Computed values

Q: What does PBE+U give for cubic Gd12Co6Pb (space group Im-3, No. 204)?
A: The net magnetic moment is 4.47 μB per atom.

Task: estimate the r2SCAN meta-GGA result for orthorhombic MnCoPtPd (space group Pmmm, No. 47).
Answer: net magnetic moment 1.65 μB per atom

Q: What does DFT (PBEsol) give for a freestanding sheet of CrTe2?
A: The net magnetic moment is 0.79 μB per atom.

Q: What does PBEsol+U give for La2TiGaO6 (space group P4/mmm)?
A: The net magnetic moment is 0.09 μB per atom.

Q: What does HSE06 hybrid DFT give for orthorhombic Pb2TiRuO6 (space group Pmm2, No. 25) (+1.6% equibiaxial strain in (001))?
A: The net magnetic moment is 0.20 μB per atom.

Task: estimate the RPBE result for rhombohedral MoCo3Ge4 (space group R3, No. 146).
Answer: net magnetic moment 0.12 μB per atom

Task: estimate the DFT (PBE) result for cubic MnFeCr4S8 (space group F-43m, No. 216) (remark: not the ground state).
Answer: net magnetic moment 1.45 μB per atom

Q: What does DFT-LDA give for tetragonal CrVO4 (space group I41md, No. 109) (+2.25% shear deformation between [100] and [001])?
A: The net magnetic moment is 0.50 μB per atom.

Task: estimate the DFT (PBE) result for orthorhombic La2Rh3Ni2C4 (space group Fmmm, No. 69).
Answer: net magnetic moment 0.00 μB per atom

Q: What does WC give for Ba2ZrRuO6 (space group Fm-3m)?
A: The net magnetic moment is 0.20 μB per atom.

Task: estimate the PBE+U result for orthorhombic NiGaBO4 (space group Pnma, No. 62).
Answer: net magnetic moment 0.00 μB per atom

Task: estimate the DFT (PBE) result for tetragonal MnCo (space group P4/mmm, No. 123) (biaxially strained by -3% in the (110) plane, cell otherwise fixed).
Answer: net magnetic moment 0.38 μB per atom

Q: What does DFT (PBE) give for tetragonal ZrRuN2 (space group P4/mmm, No. 123)?
A: The net magnetic moment is 0.13 μB per atom.

Q: What does r2SCAN meta-GGA give for triclinic BaP2Cr2O8 (space group P1, No. 1)?
A: The net magnetic moment is 0.61 μB per atom.

In the lab, unstrained Ni0.75Mn0.25 (Pm-3m) shows a saturation moment per atom of 1.02 μB (atomically ordered).
Q: What does DFT (PBE) give for L12 MnNi3 (space group Pm-3m, No. 221) (+1% equibiaxial strain in (111))?
A: The net magnetic moment is 1.17 μB per atom.

Task: estimate the DFT (PBEsol) result for tetragonal Mn3Co6Ga2Si (space group I4/mmm, No. 139).
Answer: net magnetic moment 1.09 μB per atom

Task: estimate the r2SCAN+rVV10 result for BaSrHfRuO6 (space group F-43m).
Answer: net magnetic moment 0.20 μB per atom

Task: estimate the r2SCAN meta-GGA result for triclinic NaFe4V3O12 (space group P-1, No. 2).
Answer: net magnetic moment 0.00 μB per atom

Q: What does WC give for cubic MnFe (space group Pm-3m, No. 221) (-3% axial strain in the [111] direction)?
A: The net magnetic moment is 1.48 μB per atom.

Task: estimate the DFT (PBE) result for monoclinic FeNi3B4 (space group Pm, No. 6).
Answer: net magnetic moment 0.09 μB per atom

Task: estimate the DFT (PBEsol) result for Fe2AlO4 spinel (space group Fd-3m, No. 227) (-1.5% equibiaxial strain in (111)).
Answer: net magnetic moment 1.29 μB per atom

Task: estimate the DFT-LDA result for cubic CrCl6 (space group Im-3m, No. 229) (using the MoCl6 cell parameters) (remark: doubtful: the smearing may have much effect on the result).
Answer: net magnetic moment 0.01 μB per atom

Task: estimate the LDA (VWN) result for TiN (space group I4/mmm).
Answer: net magnetic moment 0.00 μB per atom

Q: What does DFT (PBEsol) give for Zr2VC (space group P63/mmc)?
A: The net magnetic moment is 0.28 μB per atom.

Q: What does DFT (PBEsol) give for tetragonal MnCoAs (space group P4/nmm, No. 129) (+1% equibiaxial strain in (001))?
A: The net magnetic moment is 1.05 μB per atom.

Task: estimate the DFT (PBEsol) result for cubic ScNi3 (space group Pm-3m, No. 221) (using the ScPt3 cell parameters).
Answer: net magnetic moment 0.13 μB per atom

Q: What does PBE+U give for Mg4MnO5 (space group R-3m) (-0.8% uniaxial strain along [0001])?
A: The net magnetic moment is 0.50 μB per atom.

Task: estimate the DFT (PBE) result for Na2FeO4 (space group Cmcm) (-0.8% biaxial strain in the (001) plane).
Answer: net magnetic moment 0.29 μB per atom

Q: What does DFT (PBE) give for Y2Co3Ni9P7 (space group P-6)?
A: The net magnetic moment is 0.03 μB per atom.

Task: estimate the r2SCAN meta-GGA result for rhombohedral Li2FeMn3O8 (space group R-3m, No. 166).
Answer: net magnetic moment 1.05 μB per atom

Q: What does DFT (PBEsol) give for hexagonal VMnFe4 (space group P-6m2, No. 187) (+1.5% equibiaxial strain in (0001)) (remark: doubtful)?
A: The net magnetic moment is 1.14 μB per atom.

Task: estimate the DFT (PBEsol) result for hexagonal Fe2AsBr (space group P-6m2, No. 187) (↑↓↑↓ spin stacking of (10-10) planes).
Answer: net magnetic moment 0.00 μB per atom